First-principles data

According to transition-state theory on HSE06-D3(BJ)//r2SCAN+rVV10, the reaction O-H* + MoO2Cl2 → O-MoO2Cl* + HCl at a full inhibitor layer of butylphosphonic acid (bound by BuPO3H2 + OH* → PC4H10O3* + H2O; 3.4 per nm²) on a-SiO$_2$ with a surface OH coverage of 4.1 per nm² (in-plane cell area 1.45 nm², pressure of the gas 10 Pa) (remark: not checked against measurements; an unconfirmed saddle; one patch of a glass that a learned potential made; the separated products may be too high; the slab has a lower form; with estimated vibrations) has a log10 of the net turnover frequency in s⁻¹ at 250 °C, neglecting competing reactions of -13.1, a log10 of the net turnover frequency in s⁻¹ at 400 °C, neglecting competing reactions of -10.2 and a log10 of the net turnover frequency in s⁻¹ at 550 °C, neglecting competing reactions of -8.4.